Computed values

rev-vdW-DF2 gives I_Si in CoSi2(111) (Si termination, depth 4.5 Å) a h_I above the clean-surface top atomic plane of -4.47 Å, an off-site displacement of I of 0.07 Å, a d_min(I–Co) of 2.41 Å, a d_min(I–Si) of 2.82 Å, an AIM atomic charge q_I of -0.03 e and a maximum host-atom displacement of 0.35 Å.
rev-vdW-DF2 predicts that the I_Si defect 3.5 Å beneath the Ni-terminated (100) surface of δ-Ni2Si (axis convention b < a < c, I relaxes away from the substitutional site) (remark: a host atom moved far off its site) has a h_I above the clean-surface top atomic plane of -2.42 Å, an off-site displacement of I of 1.11 Å, a d_min(I–Ni) of 2.46 Å, an AIM atomic charge q_I of 0.10 e and a maximum host-atom displacement of 1.44 Å.
rev-vdW-DF2 gives a substitutional iodine impurity on a host site 2.2 Å below the stepped (211) face of iridium (remark: metastable, as a structure with a displaced host atom lies over 1 eV lower) a h_I above the clean-surface top atomic plane of -1.95 Å, an off-site displacement of I of 0.31 Å, a d_min(I–Ir) of 2.59 Å, an AIM atomic charge q_I of 0.62 e and a maximum host-atom displacement of 0.20 Å.
rev-vdW-DF2 predicts that substitutional I at the Al site 4.9 Å below the Al/Sc-terminated Al3Sc(111) surface has a h_I above the clean-surface top atomic plane of -4.83 Å, an off-site displacement of I of 0.10 Å, a d_min(I–Sc) of 2.87 Å, a d_min(I–Al) of 3.05 Å, an AIM atomic charge q_I of -1.01 e and a maximum host-atom displacement of 0.31 Å.
rev-vdW-DF2 gives I_Ni in NiSi2(111) (Si-terminated, site depth 3.8 Å) (I moves off-site on relaxation) (remark: a host atom moved far off its site; metastable, as a structure with a displaced host atom lies lower) a h_I above the clean-surface top atomic plane of -2.75 Å, an off-site displacement of I of 1.06 Å, a d_min(I–Si) of 2.53 Å, an AIM atomic charge q_I of -0.34 e and a maximum host-atom displacement of 1.22 Å.